Computed values

CdZnTe₂ (R3m, #160) by HSE06+D3(BJ) → calculated E_g (direct) 1.454 eV
SnGe₂Se₂Te (P3m1, #156), (11-20)-oriented surface, 8.3 Å thick by DFT (PBEsol) → ionization energy 4.9 eV
Pd₂Zn (Pnma, #62) by PET-OMat-S (machine-learned potential) → volume 15 Å^3/atom
HfSeTe, sheet by RPBE → calculated E_LUMO − E_HOMO 0.000 eV